## Fe substituting for W in free-standing monolayer 2H-WS2
r2SCAN+rVV10 with spin–orbit coupling results
remark: such values missed their lab check
transition level above valence band (-1/-2): 2.13 eV
transition level below conduction band (-1/-2): -0.42 eV
transition level relative to the vacuum level (-1/-2): -3.59 eV